DFT results

Nd5Sb3 (P6_3/mcm, No. 193)
functional: r2SCAN+rVV10
ρ × λ (worst axis): 35.3 ×10⁻¹⁶ Ω m²

Y2Pd9In (P4/mmm, No. 123)
functional: DFT-r2SCAN
R(450 nm): 56 %
R(550 nm): 54 %
R(633 nm): 51 %
R(650 nm): 51 %

Ba3Mg2P4 (C2/m, No. 12)
functional: r2SCAN+rVV10
σ_abs/V for a small spherical nanoparticle in water at λ = 400–700 nm: 5.5 μm²/μm³
σ_abs/V for a small spherical nanoparticle in water at λ = 700–1350 nm: 0.55 μm²/μm³

AgAu4Bi (F-43m, No. 216)
functional: DFT-r2SCAN
density of states at the Fermi level: 0.29 per eV per atom

La6C2NSe3 (C2/m)
functional: DFT-r2SCAN
elastic constant C46: 12.6 GPa

LaMnInS3 (P21/m)
functional: r2SCAN+rVV10
band center ε_5s − E_VBM of occupied In states: -3.01 eV
indium 5p occupation number per atom: 1.1
sulfur 3p occupation number per atom: 4.8
band center ε_3p − E_VBM of occupied S states: -2.78 eV

Y2Co2B2C (C2/m, No. 12)
functional: DFT-r2SCAN
lightness (L*): 74
a* coordinate in CIELAB color space: 0.00
b* value: 2
metric chroma C*ab: 2

W5Pt3 (Cmmm, No. 65)
functional: DFT-r2SCAN
total DOS at the Fermi energy calculated with SOC: 0.58 per eV per atom
E_coh with spin-orbit coupling: 6.76 eV/atom